First-principles data

We ran r2SCAN on r2SCAN+rVV10 geometries on the adsorbed product of the step O-H* + SiH2(NEt2)2 → O-SiH2(NEt2)* + HNEt2 on hydroxylated m-HfO₂(1̄11) surface with terminal OH, bridging OH and H₂O coverages of 2.3, 2.3 and 2.3 nm⁻² (surface coverage 0.76 nm⁻²) (remark: the product may have lower forms) and found that its shift of the vacuum level by the adsorbate (relative to the adsorbate-free surface) is -0.32 eV.
When the recoil ejection of O from the surface of bare tetragonal SrTiO3(001), SrO-ended (kick along the outward normal to the O atom, which has 1 O-Ti and 4 O-Sr bonds to the surface and is outermost, 1.21 nm² cell at 0 K, one trajectory after a recoil of 10.05 eV) is calculated with r2SCAN molecular dynamics (remark: the fragment may still share charge with the slab where its flight was stopped), the force pulling the O back (at 4.98 fs) is 2.76 eV/Å, the force pulling the O back (at 10.36 fs) is 3.07 eV/Å, the force pulling the O back (at 15.29 fs) is 2.97 eV/Å, the force pulling the O back (at 21.96 fs) is 2.21 eV/Å, the force pulling the O back (at 29.52 fs) is 1.36 eV/Å and the force pulling the O back (at 36.47 fs) is 1.16 eV/Å.
When a Si atom (bonded to 3 Cl and Si) of intact adsorbed Si2Cl6 on bare Al(111) surface (surface coverage 0.91 nm⁻²) is calculated with r2SCAN+rVV10 (remark: partly dissociated, with a bond stretched by over 18%; at best metastable, as a reacted form is lower), the shortest bond length Si-Cl is 2.04 Å, the longest bond length Si-Cl is 2.06 Å, the bond length Si-Si is 2.39 Å and the height above the adsorbate-free surface's top heavy atom is 4.0 Å.
We ran r2SCAN on PtAl2 (Fm-3m) (fluorite-type structure, in tension along [210], other stresses relaxed) and found that its Young's modulus (at small strain) is 114 GPa.
We ran HSE06 on V_Si near the Al₂O₃/Si(001) interface (8.6 Å into the silicon beneath its Al₂O₃-covered top (001) surface (interface 1), position bonded to 4 Si) (remark: one site in one model; a nearby site is lower; a lower state of another sort isn't counted; the defect moves or rebonds away from this site; this method missed its lab check; includes rebonding) and found that its vertical level above valence band of Si (charge 0 to -1) is 0.95 eV, its relaxation energy after the vertical transition (charge 0 to -1) is 0.29 eV, its vertical level above valence band of Si (charge -1 to 0) is 0.33 eV, its relaxation energy after the vertical transition (charge -1 to 0) is 0.34 eV and its mass-weighted displacement ΔQ between the charge states (0/-1) is 9.1 amu^½ Å.
When a Ge–N defect pair (Ge_Al–Nᵢ) in w-aluminum nitride (charge -1, spin 1/2, about Cs symmetry, nucleus: N with 1 N at 1.47 Å, 1 Ge at 1.79 Å and 3 Al at 2.02 to 2.18 Å, part of the defect, 1.79 Å from the atom with the most spin) is calculated with r2SCAN on HSE06 geometries (remark: this charge is never the stable one), the quadrupole coupling eQVzz/h of ¹⁴N is 5.40 MHz and the net spin on the atom (in its Voronoi cell) is -0.010 electrons.
When an ordered monolayer of the carboxylic acid C9H18O2 (R-COOH → RCOO* + H*, R = octyl, H* on a surface anion) on bare SnO₂(110) in the rutile structure (molecular coverage 2.33 nm⁻², 1 per periodic cell) is calculated with r2SCAN+rVV10 on rev-vdW-DF2 geometries (remark: not checked against measurements; sensitive to the slab's thickness), the reaction energy per molecule (from the uncoated surface and the gas, negative if favourable) is -3.44 eV.
We ran HSE06 on Na on Mg's site next to a vacancy of Mg in MgO (Fm-3m) (charge 0, spin 3/2, about Cs symmetry, nucleus: O with 6 Mg at 2.07 to 2.14 Å, 2.8 Å from the atom with the most spin) and found that its principal ¹⁷O hyperfine value (smallest in size) is 1.20 MHz, its principal ¹⁷O hyperfine value (middle in size) is 1.25 MHz, its principal ¹⁷O hyperfine value (largest in size) is -9.36 MHz and its core-polarization part of the isotropic ¹⁷O hyperfine coupling is 2.91 MHz.
When an O atom (bonded to 1 In and 2 Ga; 3.56 Å from the defect) at interstitial H (charge -1; as a hydroxyl; nearest metals Ga at 2.4 Å, In at 2.7 Å, In at 2.8 Å, Ga at 3.0 Å and Ga at 3.1 Å) in amorphous In-Ga oxide (In:Ga = 1:1) is calculated with LAK on r2SCAN geometries (remark: such values missed their lab check; a learned potential made the glass; it may ionize in a larger cell; metals trap two of the electrons, and in HSE06 such forms are almost never as stable as charge +1), the quadrupole coupling C_Q of ¹⁷O is 4.18 MHz.
When an O atom (of a hydroxyl; neighbours Zn at 2.06 Å (which has 4 O), Zn at 2.09 Å (4 O), In at 2.27 Å (4 O); H at 0.987 Å; 0.99 Å from the defect) at an O vacancy holding two H (charge +2; as one H on metal and a hydroxyl; the missing O was bonded to 2 In, 1 Ga and 1 Zn; nearest metals In at 2.2 Å, Zn at 2.2 Å, In at 2.3 Å, Ga at 2.3 Å and In at 3.4 Å) in amorphous mixed oxide of indium, gallium and zinc in the atomic proportions 5:1:3 is calculated with r2SCAN (remark: not checked against measurements; a learned potential made the glass; without the cell's charged background, about 0.2 eV higher per unit of positive charge; with the core hole its sign may differ), the initial-state O 1s binding-energy shift (relative to its element's mean in the defect-free film) is 1.02 eV and the initial-state O 1s binding-energy shift (relative to the same atom without the defect) is 1.35 eV.
We ran harmonic transition-state theory on optB88-vdW//rev-vdW-DF2 on the reaction Mo(NH3)Br* → MoBr* + NH3* on Mo/N-terminated β-Mo2N(001) (remark: the same calculation in rev-vdW-DF2 missed its lab check on barriers) and found that its log10 of the forward rate constant in s⁻¹ (200 °C) is 6.5, its log10 of the forward rate constant in s⁻¹ (300 °C) is 7.6 and its log10 of the forward rate constant in s⁻¹ (400 °C) is 8.3.
When a neutral Ga atom on Si's site in H-terminated Si(001)-(2×1) under −3.0% biaxial strain (periodic cell with a 2.22 nm² cross section) is calculated with r2SCAN+rVV10 (remark: its k-points omit Γ, so the gap may be too wide), the highest occupied level of the slab (with Ga in the top atomic layer, without that site's H, relative to vacuum) is -4.82 eV.
When an O atom (bonded to 3 In; 3.44 Å from the defect) at an O vacancy with one H 2.3 Å away (charge -1; as H on metal; the missing O was bonded to 1 In, 1 Ga and 1 Zn; the metals nearest to the vacant site are Ga at 1.6 Å, In at 1.8 Å, Zn at 2.6 Å, Zn at 2.9 Å and Ga at 3.4 Å) in amorphous mixed oxide of indium, gallium and zinc in the atomic proportions 2:1:1 is calculated with r2SCAN (remark: such values missed their lab check; a learned potential made the glass; metals trap two of the electrons, and in HSE06 such forms are almost never as stable as charge +1), the quadrupole coupling C_Q of ¹⁷O is 3.87 MHz and the field-gradient asymmetry η is 0.46.
When the gas-phase abstraction pathway from WO₂Cl₂ + SiCl₃ to WO₂Cl + SiCl₄ is calculated with transition-state theory with Eckart tunneling on PW6B95-D3(BJ)//ωB97X-D3(BJ) (remark: not checked against measurements; strong spin-orbit coupling is left out), the log10 of the rate constant in cm³ molecule⁻¹ s⁻¹ (100 °C, high-pressure limit) is -17.1, the log10 of the rate constant in cm³ molecule⁻¹ s⁻¹ (200 °C, high-pressure limit) is -16.7, the log10 of the rate constant in cm³ molecule⁻¹ s⁻¹ (300 °C, high-pressure limit) is -16.5 and the log10 of the rate constant in cm³ molecule⁻¹ s⁻¹ (400 °C, high-pressure limit) is -16.3.
We ran B2GP-PLYP-D3(BJ)//ωB97X-D3(BJ) on the gas-phase dissociative ionization e⁻ + Ni(OH)(hfac) → Ni(hfac) + OH⁺ + 2 e⁻ (hfac: hexafluoroacetylacetonato) (remark: not checked against measurements) and found that its thermochemical threshold energy at 0 K is 15.81 eV.
When the reaction HCHO* → HCO* + H* on Rh(111) precovered with 11.9 F per nm² (1.01 nm² cell) is calculated with rev-vdW-DF2 (remark: this method missed its lab check on clean surfaces' barriers; an adsorbed state may be short-lived; the barrier may be too high, as the path starts above the reactants' lowest state; only an estimate, as no saddle converged), the reverse activation barrier from the separately adsorbed products is 0.31 eV.
We ran HSE06 on a Ca dopant on a Ge site in rutile germanium oxide (remark: the host's gap may be too narrow) and found that its transition level above valence band (0/-1) is 0.52 eV, its transition level below conduction band (0/-1) is 3.26 eV, its transition level above valence band (-1/-2) is 0.85 eV and its transition level below conduction band (-1/-2) is 2.93 eV.
When the etch step (*Si)2(*SiF)SiF → the surface without it + SiF2(g) (SiF2 leaving, with its neighbour's F; biaxially strained by +2%) on Si(100)-(2×1), with one F on each dimer atom (1.23 nm² cell) is calculated with transition-state theory on HSE06-D3(BJ)//r2SCAN+rVV10 (remark: r2SCAN+rVV10 missed its lab check on barriers; for the first to leave a perfect terrace; the products lie above the transition state), the log10 of the rate constant of crossing the barrier in s⁻¹ (25 °C) is -64.4, the log10 of the rate constant of crossing the barrier in s⁻¹ (250 °C) is -29.9 and the log10 of the rate constant of crossing the barrier in s⁻¹ (600 °C) is -11.5.
When a hydroxyl's O at an O vacancy holding two H (charge +2) in amorphous gallium zinc oxide with an atomic Ga:Zn ratio of 1:2 is calculated with HSE06 ΔSCF on r2SCAN geometries (remark: a learned potential made the glass; some sites include a lasting rearrangement of the glass), the scatter (1σ) of the core-level O 1s binding-energy shift (over 7 sites) is 0.58 eV.
When an In atom (bonded to 5 O; 3.40 Å from the defect) at an O vacancy holding one H (charge +1; as H on metal; the missing O was bonded to 3 In and 1 Zn; nearest metals In at 2.1 Å, In at 2.2 Å, In at 2.5 Å, Zn at 2.7 Å and In at 3.6 Å) in amorphous indium zinc oxide with an atomic In:Zn ratio of 2:1 is calculated with r2SCAN (remark: such values missed their lab check, which had only other elements; a learned potential made the glass; includes a lasting rearrangement of the glass), the quadrupole coupling C_Q of ¹¹⁵In is 201 MHz and the field-gradient asymmetry η is 0.40.
When 16-formula-unit rock-salt MgO supercell with 1 Ga_Mg and 1 Li_Mg (lowest-energy arrangement found, stress-free, space group I4/mmm, pseudocubic axes with a ≤ b ≤ c, single domain at 0 K, clamped strain) is calculated with r2SCAN+rVV10 with PBEsol's Born charges and ε∞ (remark: not checked against measurements; r2SCAN+rVV10 misses the rise in permittivity seen in real (Be,Mg)O films), the permittivity between fields of ±1 MV/cm (along b) is 10.3, the polarization induced by 1 MV/cm (along b) is 0.82 μC/cm² and the energy density stored at 1 MV/cm (along b) is 0.41 J/cm³.
We ran BEEF-vdW on rev-vdW-DF2 geometries on an ordered monolayer of the phosphonic acid C8H19O3P (R-PO(OH)2 → RPO3* + H2, R = octyl) on bare NiAl(110) (3.46 molecules per nm², 2 per cell) (remark: not checked against measurements; the molecules pull a cation off the surface, and may etch it) and found that its reaction energy per molecule (from the uncoated surface and the gas, negative if favourable) is -3.06 eV.
We ran r2SCAN+rVV10 on Pt(MeCp)Me3 adsorbed on Ge(100)-(2×1), with one Cl on each dimer atom (not dissociated, surface concentration 0.78E14 cm-2) and found that its net Bader charge on the adsorbate is 0.03 e and its vacuum level shift on adsorption is -0.14 eV.
When P on Si's site next to a vacancy of Si in 3C-SiC (F-43m) (3C polytype, charge 0, spin 3/2, about Cs symmetry, nucleus: Si with 4 C at 1.84 to 1.90 Å, 1.84 Å from the atom with the most spin) is calculated with DD-PBE0 on HSE06 geometries (remark: the isotropic part lacks core polarization), the isotropic ²⁹Si hyperfine coupling a is 9.06 MHz and the axial ²⁹Si hyperfine coupling b (A∥ = a + 2b) is -0.19 MHz.